{"formula": "Mn3FeZn2Al2", "sg": "Fmmm", "xc": "DFT (r2SCAN)", "average volume per atom [Å³/atom]": 13.3}
{"formula": "ScRuNiSi2", "sg": "I-4m2", "xc": "DFT (r2SCAN)", "average volume per atom [Å³/atom]": 14.6}
{"formula": "SrCd6Zn2Ag2", "sg": "Amm2", "xc": "hybrid DFT (HSE06)", "average volume per atom [Å³/atom]": 22.4}
{"formula": "ordered Ta0.25Nb0.75O2", "sg": "Immm", "xc": "DFT (r2SCAN)", "average volume per atom [Å³/atom]": 11.8}
{"formula": "AuCu5AgIn2", "sg": "Cm", "xc": "PET-OMat-S (machine-learned potential)", "average volume per atom [Å³/atom]": 15.4}
{"formula": "Nb3Ir4Zn", "sg": "P4/mmm", "xc": "DFT (r2SCAN)", "average volume per atom [Å³/atom]": 15.3}
{"formula": "TiAuAl", "sg": "P6_3/mmc", "xc": "DFT (PBEsol)", "average volume per atom [Å³/atom]": 15.9}
{"formula": "Ti6Al2PN", "sg": "C2/m", "xc": "SevenNet-0 (machine-learned potential)", "average volume per atom [Å³/atom]": 15.6}
{"formula": "CdMg3ZnO5", "sg": "P1", "xc": "DFT (r2SCAN)", "average volume per atom [Å³/atom]": 12.6}
{"formula": "Ta2W6NbMo", "sg": "Amm2", "xc": "DFT (r2SCAN)", "average volume per atom [Å³/atom]": 16.4}
{"formula": "Pt2Cu", "sg": "Pnma", "xc": "DFT (r2SCAN)", "average volume per atom [Å³/atom]": 14.2}
{"formula": "AuSbTe", "sg": "C2/m", "xc": "HSEsol+SOC", "average volume per atom [Å³/atom]": 26.5}